Calculated properties

At the ωB97M-V//ωB97X-D3(BJ) level, the splitting of the free PdCl⁺ molecular ion into a singly charged palladium cation and a neutral chlorine atom (remark: not checked against measurements; includes a large, rough spin-orbit shift) shows an energy change on dissociation at 0 K of 1.29 eV.
According to ωB97M-V//ωB97X-D3(BJ), the gas-phase dissociation MoCpMe(CO)⁻ → MoMe(CO)⁻ + Cp (remark: not checked against measurements; a ground state's spin is unsure) has an energy change on dissociation at 0 K of 4.27 eV.
At the ωB97M-V//ωB97X-D3(BJ) level, the Nb(SiH₃)F₃ + F⁺ dissociation channel of the isolated, rearranged Nb(SiH₃)F₄⁺ ion (remark: not checked against measurements) shows an energy change on dissociation at 0 K of 14.85 eV.
According to ωB97M-V//ωB97X-D3(BJ), the gas-phase dissociation ZnMe2(NH3)⁺ → ZnMe2⁺ + NH3 (remark: not checked against measurements) has an energy change on dissociation at 0 K of 1.55 eV.
At the ωB97M-V//ωB97X-D3(BJ) level, the gas-phase dissociation SiFI⁺ → SiF⁺ + I (remark: not checked against measurements) shows an energy change on dissociation at 0 K of 0.76 eV.
According to ωB97M-V//ωB97X-D3(BJ), the gas-phase dissociation InCl3(py)⁺ → InCl3 + pyridine⁺ (py: pyridine) (remark: not checked against measurements) has an energy change on dissociation at 0 K of 0.83 eV.
According to ωB97M-V//ωB97X-D3(BJ), the gas-phase dissociation CHF=CF⁻ → C2HF⁻ + F (parent molecule: 1,2-difluorovinyl radical) (remark: not checked against measurements) has an energy change on dissociation at 0 K of 4.72 eV.
At the ωB97M-V//ωB97X-D3(BJ) level, the gas-phase release of a singly charged chlorine cation from WF₂Cl₄⁺ to form WF₂Cl₃ (remark: not checked against measurements) shows an energy change on dissociation at 0 K of 4.74 eV.